Calculated properties

Formula	Symmetry	System	Method	Local spin population from Voronoi analysis [electrons]
quartz (silica)	P3$_{2}$21	nearest-neighbor Zr$_{\mathrm{Si}}$–Cu$_{\mathrm{i}}$ pair, charge +2, spin 1/2, about C1 symmetry, nucleus: Zr with 4 O at 1.88 to 2.06 Å, part of the defect, 3.0 Å from the atom with the most spin	r²SCAN on HSE06 geometries	-0.004